{"formula": "niobium disilicide", "sg": "P6222, no. 180", "case": "C at a vacancy trap on the Si sublattice", "xc": "r2SCAN", "remark": "not checked against measurements", "log10 of the vacancy concentration per host atom required to trap 50% of the C at 100 °C": -25.7, "log10 of the vacancy concentration per host atom required to trap 50% of the C at 400 °C": -14.5, "log10 of the vacancy concentration per host atom required to trap 50% of the C at 800 °C": -9.4}